Within HSE06 ΔSCF on r2SCAN+rVV10 geometries, a surface Hf atom (bonded to 6 O, and to As of the adsorbate; 1.1 Å below the adsorbate-free surface's top heavy atom) beside intact adsorbed AsH3 on OH-terminated m-HfO2(001) (7.6 bridging OH nm⁻²) (adsorbed at an areal density of 0.95/nm²) (remark: its lab check passed, but had no case like this; its calibration, in a metal, may not carry over; less sure for a transition metal in a compound) is found to have a core-level Hf 4f7/2 binding energy (from the vacuum level of the adsorbate-free surface, calibrated to one measured line) of 21.34 eV.